{"formula": "Σ43 (335)[1-10] symmetric tilt grain boundary in fcc Cu", "case": "tension ⊥ GB, T = 0 K, fixed lateral cell, 44-site bicrystal, min. width 2.5 Å, GB–GB distance 12 Å, E_cut 450 eV, ε vs. clean bicrystal length, tension > 0", "xc": "RPBE", "remark": "the cell's two boundaries interact; not fully relaxed", "normal stress σn (ε = 17.25%) [GPa]": 9.6, "normal stress σn (ε = 18%) [GPa]": 9.0}
{"formula": "the (10-15)[1-210] symmetric tilt grain boundary in hcp Ru", "case": "pulled along its normal at 0 K with the lateral lattice held, 60-site bicrystal 2.7 Å across at its narrowest with boundaries 12 Å apart, 450 eV cutoff, strain counted from the clean bicrystal's length, tension positive", "xc": "RPBE", "normal stress σn (ε = 0%) [GPa]": -0.1, "normal stress σn (ε = 3%) [GPa]": 11.5, "normal stress σn (ε = 6%) [GPa]": 20.0, "normal stress σn (ε = 9%) [GPa]": 24.9}